Simulation summary

Na3LaY2Te6 (C2/m) | r2SCAN shifted to the HSE06 gap + spin-orbit coupling | index of refraction at 589 nm for light polarized perpendicular to the ab-plane: 2.74 | refractive index n along [010] at λ = 589 nm: 3.03 | n (E ∥ a, λ = 589 nm): 3.03
triclinic NH₄Fe(SO₄)₂·2H₂O (P1) | r2SCAN+U+rVV10 shifted to the HSE06 gap | refractive index at 589 nm for light polarized at 37° to b: 1.62 | refractive index at 589 nm for light polarized at 53° to b: 1.69 | RI at 589 nm (vibration direction 37° from a): 1.72
apatite-type Ba₅Os₃O₁₅Cl | r2SCAN shifted to the HSE06 gap | no(589 nm): 2.17 | refractive index at 589 nm for light polarized along c: 2.10
triclinic C₁₀H₁₄B₂CdCl₄N₂O₄ (P1̄) | r2SCAN+rVV10 shifted to the HSE06 gap | RI at 589 nm (vibration direction 26° from a): 1.62 | RI at 589 nm (30° from the c axis): 1.87 | refractive index at 589 nm for light polarized at 26° to b: 1.89
CuGaGeTe4 (I-4) | r2SCAN shifted to the HSE06 gap + spin-orbit coupling | no(589 nm): 3.87 | refractive index at 589 nm for light polarized along c: 3.72
orthorhombic LiTiF₄ (Cmmm) | r2SCAN+U shifted to the HSE06 gap | n (E ∥ a, λ = 589 nm): 1.58 | refractive index n along [010] at λ = 589 nm: 1.48 | refractive index at 589 nm for light polarized along c: 1.53
tetragonal zirconium germanate (ZrGeO₄) (I4₁/a) | r2SCAN shifted to the HSE06 gap | no(589 nm): 2.08 | refractive index at 589 nm for light polarized along c: 2.03
rhombohedral GaAsO₃ (R3m) | r2SCAN shifted to the HSE06 gap | no(589 nm): 1.97 | refractive index at 589 nm for light polarized along c: 1.93
monoclinic K₃NdSm₂Se₆ (C2/m) | r2SCAN+rVV10 shifted to the HSE06 gap | index of refraction at 589 nm for light polarized perpendicular to the ab-plane: 2.32 | refractive index n along [010] at λ = 589 nm: 2.51 | n (E ∥ a, λ = 589 nm): 2.51
monoclinic Li₃Bi₂PuS₆ (C2/m) | r2SCAN shifted to the HSE06 gap | index of refraction at 589 nm for light polarized perpendicular to the ab-plane: 2.63 | RI at 589 nm (vibration direction 12° from a): 2.76 | refractive index at 589 nm for light polarized at 12° to b: 2.76
sanbornite (barium disilicate) | r2SCAN shifted to the HSE06 gap | n (E ∥ a, λ = 589 nm): 1.63 | refractive index n along [010] at λ = 589 nm: 1.62 | refractive index at 589 nm for light polarized along c: 1.61; vs measured: refractive index = 1.617 (sanbornite (β, orthorhombic), at 589 nm, single value for biaxial crystal)
trigonal AlAmTeO₆ (P3̄1c) | r2SCAN shifted to the HSE06 gap | no(589 nm): 1.88 | refractive index at 589 nm for light polarized along c: 1.89